Computed values

compound  symmetry  system  method  remark  result
SrZnSi  P-6m2  -  r²SCAN  -  bare plasma frequency ω_pl 2.81 eV; v_F,rms 4.43 ×10⁵ m/s; bulk resistivity × electron mean free path 31.9 ×10⁻¹⁶ Ω m²; lowest plasma frequency ω_p 1.89 eV; largest principal value of ω_p 3.17 eV; figure of merit ρλ along the optimal transport axis 26.8 ×10⁻¹⁶ Ω m²
Ba2Cu2Cm2Ti2O11  P4/mmm  -  r²SCAN  -  minimum Ti–O interatomic distance 1.84 Å; minimum Cu–O interatomic distance 1.96 Å; Cm–O nearest-neighbor distance 2.47 Å; minimum Ba–O interatomic distance 2.78 Å
Fe2CoTlBr8  No. 1  -  r2SCAN+U+rVV10  -  energy above hull (E_hull) 80 meV atom⁻¹; theoretical density 4.65 g/cm³; formation enthalpy with spin-orbit coupling -0.671 eV/atom
Gd3SbO7  No. 63  155Gd Mössbauer effect  r²SCAN  -  site-averaged isomer shift δ_IS (rel. to SmPd3 source) 0.54 mm/s
Co6FeGe  No. 187  -  r²SCAN  -  logarithmic volume derivative of the magnetic moment 0.69; K 194 GPa
Ga3Co5Mn2  No. 166  -  r²SCAN  metallic, and in good metals electrons carry most of the heat  K/G 1.94; speed of longitudinal sound waves 5.89 km s⁻¹; transverse speed of sound 3.25 km s⁻¹; Debye velocity 3.63 km s⁻¹; θ_Debye 477 K; minimum phonon thermal conductivity 1.3 W m-1 K-1
popovite (Cu5O10As2)  -  -  r²SCAN  -  K/G 2.14; speed of longitudinal sound waves 5.33 km s⁻¹; transverse speed of sound 2.86 km s⁻¹; Debye velocity 3.19 km s⁻¹; θ_Debye 420 K; minimum phonon thermal conductivity 1.2 W m-1 K-1
C11H7ClO3  No. 2  -  r2SCAN+rVV10  -  electron DOS mass m_de 14 m0; effective conduction band density of states (300 K) 1.3e+21 cm⁻³; CB1–CB2 separation 0.09 eV; effective mass (holes) 10 m0; DOS effective mass m*_DOS (holes) 6.7 m0; effective density of states at the valence band edge at 300 K 4.4e+20 cm⁻³